| compound | space group | system | method | remark | result |
|---|---|---|---|---|---|
| K2CrO4 | Cmcm | on the lattice of Ag2CrO4 | MACE-MPA-0 (machine-learned potential) | without LO-TO splitting | ω_max(Γ) 1052 cm^-1 |
| Pt4Se3S3Te2 | - | two-dimensional crystal | HSEsol | doubtful | ionization energy 5.32 eV |
| wurtzite AlN | P63mc | +1.6% biaxial strain in the (11-20) plane | PBE+D3 | - | lowest q = 0 optical phonon frequency ν_opt (minus sign if imaginary) 231.8 cm^-1 |
| NiPtAg6Cu8 | Pm, #6 | +2.4% isotropic strain within the (010) plane | DFT-PBEsol | - | mean atomic volume 14.0 Å³/atom |
| wurtzite InN | P63mc | -0.75% biaxial strain in the (11-20) plane | GFN1-xTB (tight binding) | - | strain energy 0.785 meV/atom; mean biaxial stress (tension positive) -0.980 GPa |
| RbKCd2F6 | Fm-3m, #225 | - | vdW-DF2 | - | bulk elastic modulus 58 GPa |
| Ga2PN | P-4m2, #115 | - | DFT-PBE | without LO-TO splitting | ω_max(Γ) 478 cm^-1 |
| W3GeSi5 | Cm | +3% uniaxial strain along [010], other dimensions held | DFT-r2SCAN | - | strain energy 16.94 meV/atom; uniaxial normal stress (compression negative) 12.87 GPa |
| Si4GeC3 | P-43m | +3% biaxial strain in the (001) plane | WC | - | calculated energy band gap 0.00 eV |
| LiC | Immm, #71 | +1% isotropic strain within the (010) plane | PBEsol+D3(BJ) | - | effective mass of electrons 0.54 mₑ |
| PbZn4Se5 | I4/mmm | on the lattice of PbSn4Se5 | DFT-PBEsol | - | mean distance to the closest neighbouring atom 2.579 Å; mean distance between the zinc site and the 6 closest atoms 2.934 Å |
| Hf2TiVO8 | Pm, #6 | - | DFT-PBE | - | calculated energy band gap 0.28 eV |
| spinel AlV2O4 | Fd-3m, #227 | Imma symmetry before relaxation | DFT (LDA) | not the ground state | average DOS within approximately ±0.4 eV of the Fermi level 0.592 states/eV per atom |
| KLaZr2O6 | P4/mmm, #123 | pressurized to 10 GPa | DFT-PBEsol | - | length of lattice vector a 4.013 Å; lattice constant c 8.189 Å; calculated density 5.746 g/cc; mean distance to the closest neighbouring atom 2.177 Å; minimum distance from Zr to its nearest neighbors 2.021 Å; longest Zr bond length in the first coordination shell 2.073 Å |
| HfZrNbS6 | P3m1 | +2.4% biaxial strain in the (0001) plane, other dimensions held | PBE+D3(BJ) | - | average DOS within approximately ±0.2 eV of the Fermi level 0.321 states/eV per atom; strain energy 11.83 meV/atom; mean biaxial stress (tension positive) 3.829 GPa |
| K2RuCl3Br3 | R3m, #160 | - | DFT-PBE | - | net spin moment 0.22 μ_B/atom |